First-principles data

mBEEF predicts that W₂Pt₂AlCu in P2₁/m, #11 (biaxially strained by -3% in the (001) plane) has a D(E) averaged from about 0.4 eV below to about 0.4 eV above E_F of 0.445 states/eV per atom.

optPBE-vdW predicts that U4Te3O4 in I4/mmm (remark: doubtful) has a D(E) averaged from about 0.4 eV below to about 0.4 eV above E_F of 1.695 states/eV per atom and an electron spin polarization in an energy window around E_F of 95.38 %.